Simulation summary

Ta (space group Im-3m), under a constant hydrostatic pressure of 8 GPa, in tension along [111], other stresses relaxed, stress and strain counted from the hydrostatic state
functional: DFT (PBEsol)
remark: not checked against measurements; in r2SCAN an instability sets in before the peak
ideal tensile strength (first maximum of the true stress): 34.8 GPa
ε$_{eng}$ at peak tensile stress: 35 %

hexagonal TaN (tantalum nitride) (space group P$\bar{6}$m2), WC-type, uniaxial tension along [10$\bar{1}$1], other stress components relaxed
functional: DFT (PBEsol)
remark: the same calculation in r2SCAN missed its lab check
ideal tensile strength (first maximum of the true stress): 38.6 GPa

cubic Si (silicon) (space group Fd$\bar{3}$m), [111] tensile deformation with full transverse and shear relaxation
functional: HSE06 on r²SCAN geometries
remark: the same calculation in r2SCAN missed its lab check
ideal tensile strength estimated at the r2SCAN peak strain: 22.4 GPa

tetragonal TaAl$_3$ (tantalum trialuminide) (space group I4/mmm), D022 structure, in tension along [110], other stresses relaxed
functional: RPBE
remark: the same calculation in r2SCAN missed its lab check
ideal tensile strength (first maximum of the true stress): 21.3 GPa

GaP (space group F-43m), in tension along [111], other stresses relaxed
functional: RPBE
remark: the same calculation in r2SCAN missed its lab check
ideal tensile strength (first maximum of the true stress): 12.5 GPa

TiN (space group Fm-3m), under a constant hydrostatic tension of 2 GPa, in tension along [100], other stresses relaxed, stress and strain counted from the hydrostatic state
functional: r2SCAN meta-GGA
remark: not checked against measurements; in r2SCAN an instability sets in before the peak
ideal tensile strength (first maximum of the true stress): 32.5 GPa
ε$_{eng}$ at peak tensile stress: 15 %

AlN (space group P63mc), ordered alloy with Fe on 1 of 8 Al sites, wurtzite structure, neutral Al7FeN8 cell of symmetry P3m1, in tension along [0001], other stresses relaxed
functional: r2SCAN meta-GGA
remark: not checked against measurements; earlier instabilities weren't tested
ideal tensile strength (first maximum of the true stress): 40.9 GPa
ε$_{eng}$ at peak tensile stress: 15 %
change in ideal tensile strength relative to the pure host: -4.4 %

cubic NbN (niobium nitride) (space group Fm$\bar{3}$m), [100] tensile deformation with full transverse and shear relaxation
functional: RPBE
remark: the same calculation in r2SCAN missed its lab check; in r2SCAN the structure is unstable, or nearly so, even before it's strained; earlier instabilities weren't tested
ideal tensile strength (first maximum of the true stress): 25.3 GPa

InP (space group F-43m), ordered alloy with Sc on 1 of 8 In sites, neutral In7ScP8 cell of symmetry F-43m, in tension along [111], other stresses relaxed
functional: RPBE
remark: not checked against measurements; earlier instabilities weren't tested
ideal tensile strength (first maximum of the true stress): 9.12 GPa
ε$_{eng}$ at peak tensile stress: 15 %
change in ideal tensile strength relative to the pure host: -1.9 %

Ge (germanium) (space group Fd$\bar{3}$m), ordered substitutional alloy with Ti occupying 1/16 of the Ge sites, cell formula Ge$_{15}$Ti, SG F$\bar{4}$3m, charge 0, tensile axis [111], other σ$_{ij}$ = 0
functional: HSE06 on r²SCAN geometries
remark: not checked against measurements; a rough estimate, from a coarse k-mesh; earlier instabilities weren't tested
ideal tensile strength estimated at the r2SCAN peak strain: 13.2 GPa

C segregated interstitially to the Σ9 (114)[1$\bar{1}$0] STGB in bcc W, 0 K tensile test normal to the grain boundary with no lateral cell relaxation, one C atom for every 0.21 nm² of boundary, 34-site bicrystal model measuring 4.5 Å in its narrowest direction with a boundary every 13 Å
functional: DFT (PBEsol)
remark: not checked against measurements; usually a few % past an instability
σ$_{ideal}$ (peak normal tensile stress): 42.8 GPa

cubic CoSi$_2$ (cobalt disilicide) (space group Fm$\bar{3}$m), fluorite lattice, [100] tensile loading under constant 4 GPa hydrostatic confinement, all other strains free to relax, stress and strain as increments from the hydrostatic preload
functional: r2SCAN meta-GGA
remark: not checked against measurements; run without spin, though a magnetic state lies lower at the highest stress; in r2SCAN an instability sets in before the peak
ideal tensile strength (first maximum of the true stress): 47.0 GPa
ε$_{eng}$ at peak tensile stress: 57.5 %

cubic AuAl$_2$ (purple plague) (space group Fm$\bar{3}$m), C1 (fluorite) structure, fully relaxed tensile deformation in the [100] direction
functional: RPBE
remark: the same calculation in r2SCAN missed its lab check; in r2SCAN an instability sets in before the peak
ideal tensile strength (first maximum of the true stress): 15.7 GPa

La2O3 (space group P-3m1), A-type structure, in tension along [10-10], other stresses relaxed
functional: r2SCAN meta-GGA
remark: this method missed its lab check
ideal tensile strength (first maximum of the true stress): 11.9 GPa
ratio of theoretical strength to Young's modulus (σ$_{th}$/E): 0.140

GaN (gallium nitride) (space group P6$_3$mc), ordered substitutional alloy with In occupying 1/6 of the Ga sites, B4 parent lattice, cell formula Ga$_5$InN$_6$, cell symmetry P31m, total charge 0, tensile axis [0001], uniaxial stress conditions
functional: RPBE
remark: not checked against measurements; earlier instabilities weren't tested
ideal tensile strength (first maximum of the true stress): 23.4 GPa
ε$_{eng}$ at peak tensile stress: 11.6 %
change in ideal tensile strength relative to the pure host: -10.6 %

tetragonal BaTiO$_3$ (barium titanate) (space group P4mm), tetragonal perovskite structure, in tension along [110], other stresses relaxed
functional: RPBE
remark: the same calculation in r2SCAN missed its lab check; in r2SCAN the structure is unstable, or nearly so, even before it's strained; another distortion may set in much earlier; earlier instabilities weren't tested
ideal tensile strength (first maximum of the true stress): 41.7 GPa

cubic AlAs (aluminum arsenide) (space group F$\bar{4}$3m), [111] tensile deformation with full transverse and shear relaxation
functional: DFT (PBEsol)
remark: the same calculation in r2SCAN missed its lab check
ideal tensile strength (first maximum of the true stress): 14.5 GPa

cubic GaAs (gallium arsenide) (space group F$\bar{4}$3m), relaxed [111] tensile loading at a fixed hydrostatic pressure of −2 GPa, stress and strain measured from equilibrium at that pressure
functional: HSE06 on r²SCAN geometries
remark: not checked against measurements
ideal tensile strength estimated at the r2SCAN peak strain: 10.7 GPa

substitutionally Bi-doped Σ5 (210)[001] symmetric tilt GB in fcc Al, boundary decorated with one Bi atom per 0.18 nm², elongated along its normal at 0 K with the cross-section held fixed, bicrystal cell of 32 sites, smallest width 4.0 Å, interboundary distance 15 Å
functional: DFT (PBEsol)
remark: not checked against measurements; a rearranged structure's, as it gave way in part first, so it may depend much on the loading steps; usually a few % past an instability
σ$_{ideal}$ (peak normal tensile stress): 6.7 GPa

BAs (space group F-43m), in tension along [111], other stresses relaxed
functional: HSE06 on r²SCAN geometries
remark: the same calculation in r2SCAN missed its lab check
ideal tensile strength estimated at the r2SCAN peak strain: 30.8 GPa

hexagonal ZnO (zinc oxide) (space group P6$_3$mc), hexagonal wurtzite, tensile loading parallel to [0001], cell otherwise free to deform
functional: HSE06 on r²SCAN geometries
remark: the same calculation in r2SCAN missed its lab check
ideal tensile strength estimated at the r2SCAN peak strain: 25.7 GPa

cubic Mo (molybdenum) (space group Im$\bar{3}$m), pulled along [111] under a steady isostatic pressure of 8 GPa, otherwise free to deform, stress and strain zeroed after pressurization
functional: RPBE
remark: not checked against measurements
ideal tensile strength (first maximum of the true stress): 32.4 GPa
ε$_{eng}$ at peak tensile stress: 22.5 %

Co (space group P63/mmc), under a constant hydrostatic tension of 2 GPa, in tension along [2-1-10], other stresses relaxed, stress and strain counted from the hydrostatic state
functional: r2SCAN meta-GGA
remark: not checked against measurements; the functionals may not fail in the same way
ideal tensile strength (first maximum of the true stress): 2.93 GPa
ε$_{eng}$ at peak tensile stress: 2.8 %

BN (space group F-43m), in tension along [111], other stresses relaxed
functional: RPBE
remark: the same calculation in r2SCAN missed its lab check
ideal tensile strength (first maximum of the true stress): 52.1 GPa

cubic NiAl (nickel monoaluminide) (space group Pm$\bar{3}$m), pulled along [111] under a steady isostatic pressure of 4 GPa, otherwise free to deform, stress and strain zeroed after pressurization
functional: DFT (PBEsol)
remark: not checked against measurements; in r2SCAN an instability sets in before the peak
ideal tensile strength (first maximum of the true stress): 26.0 GPa
ε$_{eng}$ at peak tensile stress: 25 %

SiC (space group F-43m), in tension along [110], other stresses relaxed
functional: HSE06 on r²SCAN geometries
remark: the same calculation in r2SCAN missed its lab check
ideal tensile strength estimated at the r2SCAN peak strain: 59.3 GPa

cubic CeO$_2$ (ceria) (space group Fm$\bar{3}$m), C1 (fluorite) structure, fully relaxed tensile deformation in the [111] direction
functional: DFT (PBEsol)
remark: the same calculation in r2SCAN missed its lab check
ideal tensile strength (first maximum of the true stress): 11.9 GPa

cubic Ir (iridium) (space group Fm$\bar{3}$m), pulled along [111] under a steady isostatic pressure of 8 GPa, otherwise free to deform, stress and strain zeroed after pressurization
functional: r2SCAN meta-GGA
remark: not checked against measurements; in r2SCAN an instability sets in before the peak
ideal tensile strength (first maximum of the true stress): 56.8 GPa
ε$_{eng}$ at peak tensile stress: 17.5 %

RuAl (space group Pm-3m), under a constant hydrostatic pressure of 8 GPa, in tension along [100], other stresses relaxed, stress and strain counted from the hydrostatic state
functional: DFT (PBEsol)
remark: not checked against measurements
ideal tensile strength (first maximum of the true stress): 26.1 GPa
ε$_{eng}$ at peak tensile stress: 15 %

hexagonal Ru (ruthenium) (space group P6$_3$/mmc), pulled along [0001] under a steady isostatic pressure of 8 GPa, otherwise free to deform, stress and strain zeroed after pressurization
functional: r2SCAN meta-GGA
remark: not checked against measurements; in r2SCAN an instability sets in before the peak
ideal tensile strength (first maximum of the true stress): 59.0 GPa
ε$_{eng}$ at peak tensile stress: 17.5 %

tetragonal WSi$_2$ (tungsten disilicide) (space group I4/mmm), C11b phase, tensile loading in the [001] direction with the other stresses relaxed, hydrostatic pressure fixed at 8 GPa, stress and strain measured from the hydrostatically loaded state
functional: DFT (PBEsol)
remark: not checked against measurements; in r2SCAN an instability sets in before the peak
ideal tensile strength (first maximum of the true stress): 42.9 GPa
ε$_{eng}$ at peak tensile stress: 20 %

tetragonal In (indium) (space group I4/mmm), body-centred tetragonal structure, in tension along [110], other stresses relaxed
functional: r2SCAN meta-GGA
remark: this method missed its lab check; in r2SCAN the structure is unstable, or nearly so, even before it's strained; so low a stress is rough, and there may be a later peak; the functionals may not fail in the same way; earlier instabilities weren't tested; the crystal gives way abruptly
ideal tensile strength (first maximum of the true stress): 0.24 GPa